Calculated properties

formula & space group & system & functional & remark & result \\
\hline
Si & - & $\mathrm{C_{i}}$-$\mathrm{Sn_{Si}}$ pair, charge +1, Cs symmetry, local vibrational mode: the 2nd highest of 2 & r²SCAN & - & ¹²C→¹³C isotope shift of the harmonic frequency for the defect's C atom -22.5 1/cm; isotopic shift Δν in the harmonic approximation (³⁰Si relative to ²⁸Si at a site 1.78 Å from the C of the defect) -4.7 1/cm \\
4H-SiC & P63mc & F on C's site, 4H polytype, charge 0, Cs symmetry, local vibrational mode: the only one, mainly a stretch of Si-F, in a phonon gap & r²SCAN & its lab check passed, but had no case like this & isotopic shift Δν in the harmonic approximation (³⁰Si relative to ²⁸Si at a site 1.65 Å from the F of the defect) -8.4 1/cm \\